Calculated properties

According to r2SCAN+rVV10//rev-vdW-DF2, the reaction Ru(CH2CHCHCH2)* + O* → Ru(CH2CHCHCH)* + OH* on the Ru(10-15) surface (remark: this method puts whole depositions too far uphill) has a ΔE of reaction with adsorbates at infinite separation of 0.08 eV.

According to r2SCAN+rVV10//rev-vdW-DF2, the dissociation of adsorbed CH3C(O)2CHC(CH3)O into adsorbed acetylacetonate and adsorbed O on Mo(110) (acac: acetylacetonate) (remark: not checked against measurements) has a ΔE of reaction with adsorbates at infinite separation of -1.30 eV.